Simulation summary

formula  symmetry  functional  result  experiment
orthorhombic TlSrCl3  #63  r²SCAN+rVV10  mass per unit volume 4.38 g/cm3; decomposition energy ΔEd (compound minus competing phases) 44 meV per atom; atomization energy per atom 3.86 eV/atom  -
tetragonal Li3URh4  #123  r2SCAN meta-GGA  mass per unit volume 9.90 g/cm3; decomposition energy ΔEd (compound minus competing phases) 28 meV per atom; atomization energy per atom 4.41 eV/atom; N(EF) 0.45 per eV per atom  -
cubic Gd3CuO6  #206  r²SCAN+rVV10  mass per unit volume 7.42 g/cm3; decomposition energy ΔEd (compound minus competing phases) 202 meV per atom; atomization energy per atom 6.24 eV/atom  -
orthorhombic Sc3NiSi2  #62  r2SCAN meta-GGA  mass per unit volume 3.82 g/cm3; decomposition energy ΔEd (compound minus competing phases) 28 meV per atom; atomization energy per atom 5.14 eV/atom; N(EF) 0.52 per eV per atom  -
rhombohedral HfZrCN  #160  r²SCAN+rVV10  mass per unit volume 10.03 g/cm3; decomposition energy ΔEd (compound minus competing phases) 8 meV per atom; atomization energy per atom 7.90 eV/atom; N(EF) 0.23 per eV per atom  -
HfZr4N4  I4/m  r2SCAN meta-GGA  mass per unit volume 8.30 g/cm3; decomposition energy ΔEd (compound minus competing phases) 29 meV per atom; atomization energy per atom 7.11 eV/atom; N(EF) 0.45 per eV per atom  -
rhombohedral antimony telluride  -  r²SCAN+rVV10  mass per unit volume 6.30 g/cm3; decomposition energy ΔEd (compound minus competing phases) -36 meV per atom; atomization energy per atom 2.73 eV/atom  density 6.47 g/cm³ (trigonal), cohesive energy 2.53 eV per atom (heats of formation)
ThCr2Si2-type SrPd2Sb2  I4/mmm  r²SCAN+rVV10  mass per unit volume 7.71 g/cm3; decomposition energy ΔEd (compound minus competing phases) 15 meV per atom; atomization energy per atom 4.10 eV/atom; N(EF) 0.35 per eV per atom  -
orthorhombic LiCdAsO4  #63  r²SCAN+rVV10  mass per unit volume 5.10 g/cm3; decomposition energy ΔEd (compound minus competing phases) 4 meV per atom; atomization energy per atom 4.20 eV/atom  -
rhombohedral ordered LiTa0.5Nb0.5O3  #146  r2SCAN meta-GGA  mass per unit volume 6.05 g/cm3; decomposition energy ΔEd (compound minus competing phases) 2 meV per atom; atomization energy per atom 6.33 eV/atom  -
MnIrSi  Pnma  r2SCAN meta-GGA  mass per unit volume 10.71 g/cm3; decomposition energy ΔEd (compound minus competing phases) -124 meV per atom; atomization energy per atom 5.71 eV/atom; N(EF) 0.05 per eV per atom  -
Bi2FeO6  P42/mnm  r2SCAN meta-GGA  mass per unit volume 8.06 g/cm3; decomposition energy ΔEd (compound minus competing phases) 78 meV per atom; atomization energy per atom 4.05 eV/atom; N(EF) 0.23 per eV per atom  -
trigonal FeAs2O6  #162  r2SCAN meta-GGA  mass per unit volume 5.51 g/cm3; decomposition energy ΔEd (compound minus competing phases) 37 meV per atom; atomization energy per atom 4.40 eV/atom  -
monoclinic NiSiO3 (nickel metasilicate)  #15  r²SCAN+U  mass per unit volume 4.17 g/cm3; decomposition energy ΔEd (compound minus competing phases) 21 meV per atom  -
orthorhombic Mg2CdS3  #36  r2SCAN meta-GGA  mass per unit volume 3.04 g/cm3; decomposition energy ΔEd (compound minus competing phases) 13 meV per atom; atomization energy per atom 3.59 eV/atom  -
TaW2B4  Immm  r2SCAN meta-GGA  mass per unit volume 14.32 g/cm3; atomization energy per atom 7.46 eV/atom; N(EF) 0.29 per eV per atom  -
rhombohedral Ir3AsSe7  #146  r²SCAN+rVV10  mass per unit volume 9.39 g/cm3; decomposition energy ΔEd (compound minus competing phases) -47 meV per atom; atomization energy per atom 4.53 eV/atom  -
tetragonal CaLaN4  #123  r2SCAN meta-GGA  mass per unit volume 4.70 g/cm3; decomposition energy ΔEd (compound minus competing phases) 59 meV per atom; atomization energy per atom 4.98 eV/atom; N(EF) 0.44 per eV per atom  -
tetragonal DyPaO4  #123  r2SCAN meta-GGA  mass per unit volume 9.86 g/cm3; decomposition energy ΔEd (compound minus competing phases) -162 meV per atom  -
ErNiCu  Imma  r2SCAN meta-GGA  mass per unit volume 10.42 g/cm3; decomposition energy ΔEd (compound minus competing phases) 50 meV per atom; N(EF) 0.53 per eV per atom  -
triclinic La7TiNb24O72  #1  r2SCAN meta-GGA  mass per unit volume 5.02 g/cm3; decomposition energy ΔEd (compound minus competing phases) 34 meV per atom; atomization energy per atom 6.85 eV/atom; N(EF) 0.07 per eV per atom  -
tetragonal ordered AgIn0.5Ga0.5S2  #82  r2SCAN meta-GGA  mass per unit volume 4.76 g/cm3; decomposition energy ΔEd (compound minus competing phases) 0 meV per atom; atomization energy per atom 3.45 eV/atom  -
monoclinic Sr2V3O9  #9  r2SCAN meta-GGA  mass per unit volume 4.23 g/cm3; decomposition energy ΔEd (compound minus competing phases) -3 meV per atom; atomization energy per atom 6.04 eV/atom  -
SrMgO2  P3121  r2SCAN meta-GGA  mass per unit volume 3.91 g/cm3; decomposition energy ΔEd (compound minus competing phases) 127 meV per atom; atomization energy per atom 5.14 eV/atom  -